Calculated properties

| Crystal | Symmetry | System | Theory | Remark | Result |
|---|---|---|---|---|---|
| CdMg2SbCl3 | P4/mmm, #123 | - | PET-OMAD-S (machine-learned potential) | without LO-TO splitting | highest zone-center phonon frequency 293 cm⁻¹ |
| FeCoBaAs2 | I-4m2, #119 | ε_biax = -2% in the (001) plane | PBEsol | - | volume 18.6 Å³ per atom |
| AlGaCu2Te4 | I-4, #82 | - | LDA | - | hole mass (harmonic mean over directions) 0.121 m_e |
| SnSi7C8 | Cm, #8 | - | GFN1-xTB (tight binding) | - | hole mass (harmonic mean over directions) 1.154 m_e |
| Ge2SiP3 | - | 2D sheet | PBE | - | electron affinity 3.98 eV |
| TaNbC2 | P-6m2 | - | PBE | - | density of states within about 0.2 eV of the Fermi level 0.390 states/eV per atom; mean Fermi velocity 4.466 10⁵ m/s |
| PbTiSr2O6 | Fm-3m, #225 | - | PBEsol | - | computed smallest direct gap 2.002 eV |
| Zn2SeTe | P3m1, #156 | - | AM05 | - | hole mass (harmonic mean over directions) 0.220 m_e |
| GaAlN2 | Pmn21 | - | PBE | - | formation energy -0.91 eV per atom |
| Zr2HfO6 | Immm, #71 | under an applied pressure of 5 GPa | LDA | - | volume 10.3 Å³ per atom |
| CdC12 | - | 2D sheet | PBEsol | without LO-TO splitting | highest zone-center phonon frequency 1515 cm⁻¹ |
| YSc2N3 | P-3m1 | - | WC | - | volume 12.2 Å³ per atom |